Calculated properties

We ran r2SCAN on Zn substituting for Ni at the Σ9 (221)[1-10] symmetric tilt grain boundary in CsCl-type NiAl (one solute per 0.74 nm² of boundary area) (remark: not checked against measurements) and found that its energy of the solute at its most stable segregation site minus that on a substitutional site in bulk NiAl is -0.81 eV.

We ran ωB97M-V with measured sublimation enthalpies and rev-vdW-DF2's formation energy of the solid on the reaction MoCl5(g) + 3/2 Si3H8(g) → MoSi2(cr) + 5/2 SiCl2(g) + 6 H2(g) (remark: this method missed its lab check) and found that its enthalpy change of the reaction at 298 K is -3.68 eV.

When a Pt atom (bonded to 4 C, and to 4 Mo of the surface) of intact adsorbed Pt(MeCp)Me3 on clean Mo(110) surface (coverage 0.89 × 10¹⁴ cm⁻²) is calculated with RPBE ΔSCF on r²SCAN+rVV10 geometries (remark: not checked against measurements; partly dissociated, with a bond stretched by over 18%; less sure for a transition metal in a compound), the core-level Pt 4f7/2 binding-energy shift (relative to Pt bonded to 8 C in gaseous Pt(MeCp)Me3, after adding the adsorbate-free surface's work function) is -1.57 eV.

When an O atom (bonded to 3 In and 1 Ga; 3.94 Å from the defect) at an O vacancy (charge +2; the missing O was bonded to 3 In and 1 Ga; nearest metals In at 2.0 Å, In at 2.1 Å, Ga at 2.3 Å, In at 2.5 Å and Ga at 3.3 Å) in a-InGaO (In:Ga = 1:1) is calculated with r2SCAN (remark: such values missed their lab check; a learned potential made the glass), the nuclear quadrupole coupling constant C_Q of ¹⁷O is -2.59 MHz and the ηQ is 0.20.

We ran HSE06 on C on S's site in free-standing monolayer MoS2 (2H) under 2% biaxial compression (remark: such values missed their lab check) and found that its (0/1-) acceptor level above the valence band is 1.41 eV, its (0/1-) acceptor level below the conduction band is 1.09 eV, its vacuum-aligned ε(0/-1) is -4.88 eV, its (1-/2-) double acceptor level above the valence band is 2.87 eV, its (1-/2-) double acceptor level below the conduction band is -0.37 eV and its vacuum-aligned ε(-1/-2) is -3.41 eV.

We ran r2SCAN on boron in place of an copper atom in amorphous Cu50Ta50 (mean across local environments, one per site) (remark: not checked against measurements; a learned potential made the glass; only 1 site gave a value; sites were chosen for an easy hop of the host's atom) and found that its energy gained on bringing a Cu vacancy from far away to a neighbouring site is 0.16 eV and its hopping barrier to a neighbouring vacant Cu site is 1.10 eV.

We ran TASK on V_O–H complex near the a-HfO2/a-InGaZnO4 interface (at a depth of 0.8 Å in amorphous InGaZnO4 from interface 1) (remark: one site in one model; a metastable level in HSE06; the glass itself may hold the carrier; the passivant doesn't stay bonded at the defect; includes a wider rearrangement of the stack; the same calculation in HSE06 missed its lab check) and found that its trap energy ET − EV for the +2/+1 transition, with respect to the a-InGaZnO4 valence band is 0.85 eV.

We ran HSE06 on an added F atom (bonded to 1 Si at 1.60 Å; 0.8 Å into the amorphous SiO2 from the interface at the Si face (0001) of 4H-SiC) at a Si dangling bond (backed by three C) with added F (charge 0; at the interface at the Si face (0001) of 4H-SiC) in a stack of nitrided SiO2 film on the polar 4H-SiC surfaces (remark: one small model of the interface) and found that its ground-state IAO charge of F is -0.53 e.

When a pair made of an O vacancy and a C-for-O substitution in baddeleyite-type HfO2 (first O site 3-coordinate by Hf, mean 2.08 Å, second O site 3-coordinate by Hf, mean 2.08 Å, spin-only moments 1 μB (charge +3) and 0 μB (charge +2), charge +2 in a higher-lying local minimum) is calculated with HISS + one-dimensional multiphonon theory with HSE06 coupling (remark: it has rearranged away from the named sites; one charge is never the lowest (negative U); other routes probably dominate; depends on where the coupling is taken; such values missed their lab check badly, and real capture can be far faster), the electron capture cross-section σn at 300 K via direct multiphonon emission, defect charge q = +3 before capture is 1.9e-22 cm².

We ran r2SCAN on an O atom (bonded to 2 Ga; 2.65 Å from the defect) at interstitial H (charge -1; as H on metal; nearest metals Ga at 1.6 Å, In at 2.0 Å, Zn at 3.0 Å, Ga at 3.1 Å and In at 3.5 Å) in amorphous In-Ga-Zn-O (In:Ga:Zn = 2:3:1) (remark: such values missed their lab check; a learned potential made the glass; usually not the lowest form at this charge; includes a lasting rearrangement of the glass; the sign means little, as η is near 1) and found that its nuclear quadrupole coupling constant C_Q of ¹⁷O is 4.67 MHz and its ηQ is 1.

When a Ga atom (bonded to 4 O; 2.06 Å from the defect) at an O vacancy with two H 2.7 and 4.2 Å away (charge +2; as one H on metal and a hydroxyl; the missing O was bonded to 3 Ga; the metals nearest to the vacant site are Ga at 2.0 Å, Ga at 2.1 Å, Ga at 2.4 Å, Ga at 2.8 Å and Ga at 3.4 Å) in a-GaZnO (Ga:Zn = 5:1) is calculated with r2SCAN (remark: such values missed their lab check; a learned potential made the glass), the ⁷¹Ga quadrupole coupling constant (C_Q) is 18.2 MHz and the ηQ is 0.55.

When the loss of H⁺ from [Ru(C5H7O2)(H2O)4]⁺ to give [Ru(C5H7O2)(OH)(H2O)3] in water (ligand, in any protonation state: acetylacetonate) is calculated with ωB97M-V/SMD//B3LYP-D4 with 12 explicit outer waters plus a DLPNO-CCSD(T) correction found without them (remark: the same calculation in ωB97M-V/SMD missed its lab check; the method's mean absolute error on like measurements is 1.9 log units), the pKa (25 °C) is 10.1.

We ran rev-vdW-DF2 on SiHCl3 adsorbed on Co-precovered (5.4 nm⁻²) Si-terminated CoSi2(111) (surface cell area 1.12 nm²) (remark: this method missed its lab check on clean surfaces; it may split as it lands; it binds differently on the clean surface) and found that its coverage-induced change in adsorption energy from the clean surface (positive if weaker) is -0.60 eV.

We ran r2SCAN on an O atom (bonded to 1 Ga and 3 Zn; to 1 Ga and 2 Zn without the defect; 3.19 Å from the defect) at an O vacancy with one H 4.0 Å away (charge +1; as H on metal; the missing O was bonded to 1 In and 2 Zn; the metals nearest to the vacant site are Zn at 1.8 Å, In at 2.2 Å, Zn at 2.3 Å, In at 2.8 Å and Ga at 3.1 Å) in amorphous InGaZnO4 (cooled at 270 K/ps) (remark: not checked against measurements; a learned potential made the glass; includes a lasting rearrangement of the glass; without the cell's charged background, about 0.2 eV higher per unit of positive charge; with the core hole its sign may differ) and found that its O 1s XPS binding energy shift (initial-state approximation) referenced to the mean of all O sites in the defect-free film is 0.15 eV and its ΔEB(O 1s, initial state) with respect to the same site in the defect-free cell is 0.40 eV.

When a pair made of an O vacancy and a Ti-for-Zr substitution in monoclinic O2Zr [P2_1/c] (charge +2, on the O site with 3 Zr at 2.05 to 2.16 Å, atom: O with 1 Ti at 1.91 Å and 3 Zr at 2.17 to 2.33 Å, 1.9 Å from the defect) is calculated with PBEsol ΔSCF on r²SCAN geometries (remark: such values missed their lab check), the O 1s core-level shift relative to the same site in the perfect crystal is 0.62 eV and the ΔEB(O 1s) relative to the perfect-crystal O site average is 0.84 eV.

We ran rev-vdW-DF2 on gaseous Nd(ptac)3(bipy) (from the crystal with space group P-1, Z = 2 per primitive cell) and found that its magnitude of the molecular dipole is 14.01 D, its average Nd–O bond length is 2.411 Å and its average Nd–N bond length is 2.647 Å.

When a pair made of a Mg-for-In substitution and a Ga-for-In substitution in bixbyite In2O3 (charge 0, spin 1/2, on the In site with 6 O at a mean 2.18 Å and the In site with 6 O at a mean 2.19 Å, about C1 symmetry, nucleus: In with 6 O at 2.11 to 2.33 Å, 2.33 Å from the atom with the most spin) is calculated with HSE06 (remark: a lower, rearranged state exists; the isotropic part lacks core polarization), the ¹¹⁵In HFC tensor principal value closest to zero is -48.9 MHz, the ¹¹⁵In A-tensor principal component (middle in magnitude) is -50.1 MHz and the largest-magnitude principal value of the ¹¹⁵In hyperfine tensor is -57.0 MHz.

We ran r²SCAN + one-dimensional multiphonon theory with HSE06 coupling on a pair made of a substitutional In impurity and a substitutional Al impurity in Si (total spin moment of 0 μB in the 0 charge state and 1 μB in the -1 charge state) (remark: such values missed their lab check badly, and real capture can be far faster) and found that its electron capture cross-section σn at 300 K via direct multiphonon emission, defect charge q = 0 before capture is 3.3e-17 cm².

We ran binary-encounter-Bethe (BEB) theory on G0W0 levels//ωB97X-D3(BJ) on gaseous ReS (name: rhenium monosulfide) (remark: not checked against measurements; a ground state's spin is unsure) and found that its ⟨σ_ion v⟩ for Maxwellian electrons at kT_e = 2 eV is 9.3e-16 m³/s, its ⟨σ_ion v⟩ for Maxwellian electrons at kT_e = 3 eV is 5.6e-15 m³/s, its ⟨σ_ion v⟩ for Maxwellian electrons at kT_e = 5 eV is 2.7e-14 m³/s and its ⟨σ_ion v⟩ for Maxwellian electrons at kT_e = 10 eV is 1.1e-13 m³/s.

When one H2 molecule in As2Se3 in the amorphous state (single-cell bottleneck, center-to-nearest-atom distance 2.39 Å in the pristine glass, closest approach 2.46 Å between H and Se) is calculated with r²SCAN+rVV10 (remark: not checked against measurements; a learned potential made the glass; a lower path may be missing; the top is approximate, as no saddle converged), the percolation barrier for permeation through the glass, measured from the free gas is 0.45 eV, the activation energy for diffusion, from the most stable site to the top of the easiest path through the glass is 0.57 eV and the change in the permeation barrier due to zero-point motion is 0.09 eV.

We ran r²SCAN+rVV10 on the reaction Zn-O + HF → Zn-F + H-O of one molecule with one Zn-O bond in Zn2SiO4 in the amorphous state (representative site with a 2.09 Å Zn–O bond, target Zn bound to 4 O, leaving O bound to 1 Si and 3 Zn inclined at 89°, 104° and 121° to the bond, post-reaction) (remark: a learned potential made the glass; other bonds change too; the molecule falls apart with no barrier) and found that its internuclear distance r between the attacked zinc and the leaving oxygen is 2.87 Å, its d(Zn–F) between the attacked atom and the F from the molecule is 2.16 Å, its F–H distance (F from the molecule, H the transferred atom) is 1.35 Å and its internuclear distance r from the migrating H to the leaving-group O is 1.05 Å.

We ran a mean-field microkinetic model on optB88-vdW//rev-vdW-DF2 (worse than guessing on published processes) on thermal ALD of rhodium on Rh(111) with RhH(CO)4 as the precursor, followed by NH3 and then H2 (doses: 10 Pa for 2 s then 100 Pa for 10 s then 100 Pa for 10 s, with 5 s purges) (remark: this model missed its lab check; the model has no sink for the precursor's carbon, so any that stays limits growth; unlimited, CVD-like growth from an endless supply of gas) and found that its net growth per cycle of rhodium at a deposition temperature of 100 °C is 24 atoms/nm².

When an O atom (neighbours Ga at 1.83 Å (which has 4 O), Ga at 1.88 Å (4 O), In at 2.45 Å (7 O), In at 2.62 Å (6 O)) in a-InGaO (In:Ga = 2:1) (no defects, quench #1, broadening = 1 eV, energy calibrated to expt. ZnO peak) is calculated with LAK with a full core hole on r²SCAN geometries (remark: such values missed their lab check; a learned potential made the glass), the E_onset (O K-edge, σ = 0.25 Mb) is 532.30 eV, the center of gravity of the O K-edge absorption from 528 to 548 eV is 538.60 eV, the O K-edge XAS peak position (1st of 4 peaks) is 534.0 eV, the energy of the 2nd of 4 peaks in the O K-edge XANES is 537.2 eV, the O K-edge XANES peak position (peak 3 of 4) is 543.1 eV and the O K-edge XANES peak energy (peak 4 of 4) is 545.8 eV.

We ran rev-vdW-DF2 on the reaction Ir(CH2CHCHCH2)(Cp)* + H* → Ir(CH2CHCHCH2)* + CpH* on Ir(211) precovered with 5.5 H per nm² (surface cell area 1.82 nm²) (remark: the barrier may be far too high, as the path may not begin at the reactant's lowest pose; the barrier may be too low, as DFT didn't follow the whole path; a lower path may have been missed; DFT didn't follow the whole path; the saddle is mainly another motion than the bond's breaking) and found that its d(Ir–C) at the transition state for the bond being cleaved is 2.11 Å, its TS C···H distance (bond formation) is 1.11 Å, its rigid-slab imaginary frequency at the first-order saddle point, given as a positive number is 44 1/cm, its transition-state net Bader charge of the adsorbate is 0.24 e and its ΔE_ZPE‡ for the forward reaction is 0.06 eV.

We ran r²SCAN on r²SCAN+rVV10 geometries on a C atom (in C2H5Zn; bonded to 3 H and C) of the adsorbed product of the step ZnEt2 → ZnEt* + Et* on clean wz-ZnO(10-10) surface (coverage 0.75 × 10¹⁴ cm⁻²) (remark: the product may have lower forms) and found that its Q_Bader of C (ground state) is -0.03 e, its Bader charge on C in the core-hole state, including the charge of the hole is -1.07 e and its Bader electrons gained by the adsorbate upon core-hole creation (overestimates the charge transfer) is 0.15.

When an interface-adjacent O interstitial in the Al2O3/GaN(0001) heterostructure (0.0 Å into the GaN from interface 2, the N face, (000-1), of GaN against Al2O3, bonded to 3 Ga at charge +2, bonded to 3 Al at charge -2) is calculated with r2SCAN (remark: one site in one model; its depth differs with its charge; the same calculation in HSE06 missed its lab check), the ε(0/-2) − E_VBM, GaN is 0.99 eV.

We ran rev-vdW-DF2//r²SCAN+rVV10 on the removal of one surface atom as Zr(g) on initially bare ZrN(100), after replacing 4.8 N per nm² by 2 O each (0.84 nm² cell) (remark: not checked against measurements; a rebuilt layer, which a real surface needn't reach; an upper bound) and found that its removal energy of the most easily removed site found, with surface species providing any ligands is 7.96 eV.

When the gas-phase dissociative ionization e⁻ + MnCp(CO)(PH3) → MnCp(CO) + PH3⁺ + 2 e⁻ is calculated with r²SCAN-D4//ωB97X-D3(BJ) (remark: not checked against measurements; a ground state's spin is unsure), the thermochemical threshold at 0 K is 10.70 eV.

We ran r²SCAN with HSE06 band edges on interstitial P in orthorhombic YF3 [Pnma] (remark: a lower state may be missing; a charge may not be stable; a further charge may be stable; the carriers may be the host's own) and found that its lowest stable charge state q is -5 e.

We ran PBEsol on the band of the antisymmetric C-H stretch of CH3 bonded to Ru and Si (2 modes per cell) at the reacting site before the step SiMe3* → SiMe2* + Me* (earlier: SiMe3(NMe2) dissociates at its bond to NMe2) on clean Ru(0001) surface (cell area 1.0 nm²) and found that its d_avg of the bonds involved in the stretching mode is 1.103 Å.

We ran ωB97M-V//ωB97X-D3(BJ) on gaseous MgCp2(OH2) (name: aquabis(cyclopentadienyl)magnesium) (remark: not checked against measurements; more diffuse functions might bind the anion more) and found that its adiabatic EA with rearrangement of the anion is 0.00 eV and its vertical detachment energy of the rearranged anion is 0.06 eV.

When a Cl atom (in Cl3Ta; bonded to Ta; accepting an H bond from N; Cl-Ta 2.39 Å; one of 2 alike) of the adsorbed product of the step N-TaCl4* + H → N-TaCl3* + HCl (earlier: TaCl5 binds at N-H and loses Cl as HCl) on θ-TaN(0001), with a full layer of NH in the places of the next N (coverage 1.12 × 10¹⁴ cm⁻²) is calculated with r²SCAN+rVV10 (remark: an idealized termination; the program warned about the relaxation's electronic state; the product may have lower forms), the r(H···A) as hydrogen-bond acceptor from N–H is 2.23 Å and the vertical offset Δz from the highest non-H atom of the pre-adsorption surface is 2.8 Å.